KCsPo2 [P-6m2, #187] by r2SCAN+rVV10 -> distance to the next valence band 0.00 eV
AlGaTeS [P3m1, #156] by r2SCAN+rVV10 -> distance to the next valence band 0.00 eV
Na2SiSe4 [C2/m, #12] by r2SCAN+rVV10 -> distance to the next valence band 0.23 eV
C17H16N2 [P-1, #2] by r2SCAN+rVV10 -> distance to the next valence band 0.06 eV
InCa2LiO4 [P2/m, #10] by r2SCAN meta-GGA -> distance to the next valence band 0.00 eV
C10H8I2N2O2Pb [C2/c, #15] by r2SCAN+rVV10 -> distance to the next valence band 0.00 eV
La3RbF10 [Fm-3m, #225] by r2SCAN meta-GGA -> distance to the next valence band 0.00 eV
scandium oxysulfide [P-3m1, #164] by r2SCAN meta-GGA -> distance to the next valence band 0.00 eV
rhombohedral K2LiAlF6 [R-3m] by r2SCAN meta-GGA -> distance to the next valence band 0.04 eV
Si3H [R-3m] by r2SCAN+rVV10 -> distance to the next valence band 0.00 eV
P4O8 [C2/c] by r2SCAN+rVV10 -> distance to the next valence band 0.06 eV
CsS3 [P-1] by r2SCAN+rVV10 -> distance to the next valence band 0.00 eV
RbBaBiO4 [I4mm] by r2SCAN meta-GGA -> distance to the next valence band 0.04 eV
SnHgBrCl [Pm, #6] by r2SCAN+rVV10 -> distance to the next valence band 1.82 eV
AgNa5Ge2S7 [C2/c, #15] by r2SCAN meta-GGA -> distance to the next valence band 0.02 eV
W4Ta3La7O30 [P-1, #2] by r2SCAN meta-GGA -> distance to the next valence band 0.00 eV
AlBi3Sb2O11 [Pc, #7] by r2SCAN meta-GGA -> distance to the next valence band 0.00 eV
C7H8Cl3N [P21/c, #14] by r2SCAN+rVV10 -> distance to the next valence band 0.00 eV
AuLi4NaO4 [C2/m, #12] by r2SCAN meta-GGA -> distance to the next valence band 0.32 eV
BiK3P2S8 [P212121, #19] by r2SCAN+rVV10 -> distance to the next valence band 0.00 eV
TaK3Po4 [I-43m, #217] by r2SCAN+rVV10 -> distance to the next valence band 0.00 eV
RbLu(SeO3)2 [P63mc] by r2SCAN meta-GGA -> distance to the next valence band 0.04 eV
ScAuTe2 [P-421m, #113] by r2SCAN+rVV10 -> distance to the next valence band 0.00 eV
Ca6As2PBr3 [C2/m, #12] by r2SCAN+rVV10 -> distance to the next valence band 0.00 eV
PmKTe4 [P4/nbm, #125] by r2SCAN+rVV10 -> distance to the next valence band 0.71 eV
HgPb4Br8 [C2/m, #12] by r2SCAN+rVV10 -> distance to the next valence band 1.08 eV
TbSrTlBr6 [P-31c, #163] by r2SCAN+rVV10 -> distance to the next valence band 0.38 eV
Ag2SiTe2Se [Cmc21, #36] by r2SCAN+rVV10 -> distance to the next valence band 0.20 eV
Ba3Se2O6Br2 [C2/c, #15] by r2SCAN meta-GGA -> distance to the next valence band 0.00 eV
Cs2BaCdI6 [Fm-3m] by r2SCAN+rVV10 -> distance to the next valence band 0.00 eV
CeAg2Sc2S6 [C2/m] by r2SCAN meta-GGA -> distance to the next valence band 0.47 eV
ScNaS2 [R-3m, #166] by r2SCAN meta-GGA -> distance to the next valence band 0.00 eV